Simulation summary

| compound | space group | method | L* (CIELAB colour) | colour parameter a* | CIELAB b* (+ yellow, − blue) | C*ab |
|---|---|---|---|---|---|---|
| monoclinic AuNa2Sb2 | C2/m, no. 12 | r2SCAN+rVV10 | 69 | 0.00 | -4 | 4 |
| monoclinic CaGeSi | C2/m, no. 12 | r2SCAN | 73 | -1 | -5 | 5 |
| tetragonal InZnTiZr | P4mm, no. 99 | r2SCAN | 75 | -1 | 4 | 4 |
| tetragonal Sc5BSe4 | I4/m, no. 87 | r2SCAN | 62 | 0.00 | 2 | 2 |
| monoclinic Bi4Zn2Ba3 | C2/m, no. 12 | r2SCAN+rVV10 | 74 | -4 | -3 | 5 |
| orthorhombic MoHf2B2 | Immm, no. 71 | r2SCAN | 77 | 3 | -1 | 3 |
| trigonal Ga3ZnSc2 | P3m1, no. 156 | r2SCAN | 78 | 2 | 3 | 4 |
| MgNiIr2 | C2/m | r2SCAN | 82 | 1 | 4 | 4 |
| Sr3Mg2Au3In | Amm2 | r2SCAN | 82 | 1 | 4 | 4 |
| anti-CdI2-type Ti2O | P-3m1, no. 164 | r2SCAN | 76 | 1 | 6 | 6 |
| orthorhombic Zn6Y5Ca | Cmmm, no. 65 | r2SCAN | 75 | 1 | 1 | 1 |
| tetragonal Ag4ScY3 | P4/mmm, no. 123 | r2SCAN | 70 | 7 | 6 | 9 |
| hexagonal Pd2YB | P6222, no. 180 | r2SCAN | 75 | 1 | 3 | 3 |
| Hf3Ni12Sn | P4/mmm | r2SCAN | 83 | -2 | 7 | 7 |
| tetragonal RuCrVNb | P4mm, no. 99 | r2SCAN | 82 | 0.00 | 2 | 2 |
| tetragonal Ni4LaSi4 | I4/m, no. 87 | r2SCAN | 77 | 3 | 2 | 3 |
| rhombohedral Zr2PTe2 | R-3m, no. 166 | r2SCAN+rVV10 | 70 | -3 | 1 | 3 |
| orthorhombic Bi3In8Ba3 | Immm, no. 71 | r2SCAN+rVV10 | 83 | 0.00 | 2 | 2 |
| monoclinic Zn3CaGe2 | C2/m, no. 12 | r2SCAN | 80 | 1 | -2 | 3 |
| orthorhombic PtNiMnTa | Pmmm, no. 47 | r2SCAN | 80 | -1 | -1 | 2 |
| hexagonal Al3AuMg3Ge2 | P-62m, no. 189 | r2SCAN | 81 | 4 | -1 | 4 |
| tetragonal PtPdSe2 | P-4m2, no. 115 | r2SCAN | 72 | 2 | 1 | 2 |
| orthorhombic AuZrSb2 | Amm2, no. 38 | r2SCAN | 78 | 0.00 | 4 | 4 |
| La2NiCu3Sb4 | P-4m2 | r2SCAN | 79 | -1 | 8 | 8 |